otherwise H-covered Si(001)-2×1, reaction C2H4(g) → C2H4* (addition to dangling bonds; one C atom bonds to each site) at the two atoms of one dimer (bare Ge and bare Ge), 2.36 nm² cell by RPBE//r2SCAN+rVV10 (remark: r2SCAN+rVV10 missed its lab check on barriers) → activation barrier relative to the adsorbed state 0.26 eV, ETS relative to separated reactants 0.18 eV, reverse barrier 0.97 eV
(0001) surface of β-Si3N4 covered by 6.0 NH2 and 6.0 NH per nm², reaction N-H* + SiH2Cl2 → N-SiH2Cl* + HCl (first ligand exchange), 1.50 nm² cell by rev-vdW-DF2//r2SCAN+rVV10 (remark: r2SCAN+rVV10 missed its lab check on barriers; the saddle may be that of another motion) → activation barrier relative to the adsorbed state 0.32 eV, ETS relative to separated reactants -0.14 eV, ΔE‡_rev (adsorbed products) 0.38 eV, energetic span of the reaction path, desorption included (largest rise from any state to a later one) 0.59 eV